Simulation summary

Within SevenNet-l3i5 (machine-learned potential), Mn4Fe2Pd2Co3Ni (I4mm) (remark: doubtful: it relaxed to a cell whose proportions differ from the given one's by over 8%) is found to have an atomic volume of 13.1 A^3/atom.
A (001) slab of intermetallic La4RhIn (C2/c) (8.4 Å film) was studied in HSE06, where its E_vac − EF equals 2.73 eV.
A slab model of the (100) surface of silver nickel oxide (AgNiO2) (about 10 Å thick (on the ordered crystal's own axes), with S for the outermost O) was studied in r²SCAN (remark: doubtful), where its CBM depth below vacuum equals 5.15 eV.
titanium tungsten molybdenum boride (Ti3WMo2B4) (Amm2) was studied in r²SCAN, where its lattice parameter a equals 3.158 Å, its unit cell dimension b equals 8.448 Å and its c lattice constant equals 8.467 Å.
A substitutional Cd impurity at the Al site (14-fold site) in intermetallic ScTiNi4Al2 (P4/mmm) (1 in 8) was studied in PBEsol, where its ΔE_sub equals 1.10 eV.
A substitutional Sn impurity at the In site in intermetallic Ag4InBi (F-43m) (1 in 4) was studied in mBEEF (remark: doubtful), where its ΔE_sub equals -0.03 eV.
A substitutional Cd impurity at the Ga site in CGaNSc3 (P-3m1) (1 in 6) was studied in r²SCAN, where its lattice parameter a equals 3.253 Å and its average distance from the impurity site to the 12 nearest atoms equals 3.202 Å.
Within r²SCAN, a neutral vacancy on the P sublattice (site 2 of 3) in As3Nb8P5 (Cmm2) (32-atom cell) is found to have a mean radial displacement of the defect's first coordination shell (positive outward) of 0.034 Å and a maximum host-atom displacement of 0.067 Å.
Within r²SCAN+rVV10, a substitutional Cr impurity at the Sb site in Sb2SnTe4 (R-3m) (1 in 8) is found to have a calculated energy separation between the highest filled and lowest empty states of 0.148 eV.
A substitutional Eu impurity at the Sr site in intermetallic Sr2Ag3AlSn4 (C222) (1 in 6) was studied in PBEsol, where its ΔE_sub equals 0.01 eV.
Within r²SCAN, the (11-20) surface of VMoMnFeAl (R3m) (8.1 Å film) is found to have a calculated band gap Eg of 0.00 eV.
Within mTASK, an ultrathin sheet of niobium molybdenum oxide (Nb2Mo2O11) (R-3m) (1 layer) is found to have an ionisation energy of 9.17 eV.
Ge substituting for Si in BaSiO3 (P212121) (12.5% Ge) was studied in TPSSh, where its calculated largest spacing between adjacent energy levels near the Fermi level equals 5.734 eV and its calculated energy separation between the highest filled and lowest empty states equals 5.734 eV.
Within PET-MAD-S 1.6 (machine-learned potential), a substitutional Ta impurity at the Zr site in intermetallic ScZrBi (I4/mmm) (1 in 10) is found to have a ΔE_sub of 0.92 eV.
Within r²SCAN, SrBi2HfO6 (R3) is found to have a hole conductivity effective mass (directional harmonic mean) of 3.067 m₀.
The (001) surface of Ti3Nb2C4 (C2/m) (13.1 Å film) was studied in r²SCAN, where its E_vac − EF equals 3.42 eV.